gas-phase reaction SiCl3OC(CH3)(CHC(CH3)(O)) → CH3C(O)CHCCH2 + SiCl3OH; ωB97M-V//PBE0-D3(BJ) (remark: this method missed its lab check on main-group barriers); activation enthalpy at 298 K (one step): 309.1 kJ mol⁻¹